{"compound": "BiAsO4", "space_group": "P21/c", "method": "PBEsol, with faces that a learned potential relaxed and DFT didn't", "5 nm particle formation energy from slabs optimized with a machine learning potential rather than DFT [eV atom⁻¹]": -1.302}
{"compound": "AsBaO7Re", "space_group": "P21, No. 4", "method": "r2SCAN, with faces that a learned potential relaxed and DFT didn't", "5 nm particle formation energy from slabs optimized with a machine learning potential rather than DFT [eV atom⁻¹]": -1.989}
{"compound": "AgTa2Se4", "space_group": "Pmc21", "method": "r2SCAN, with faces that a learned potential relaxed and DFT didn't", "5 nm particle formation energy from slabs optimized with a machine learning potential rather than DFT [eV atom⁻¹]": -0.612}
{"compound": "InSnTe3", "space_group": "P21/m, No. 11", "method": "optB88-vdW, with faces that a learned potential relaxed and DFT didn't", "5 nm particle formation energy from slabs optimized with a machine learning potential rather than DFT [eV atom⁻¹]": -0.145}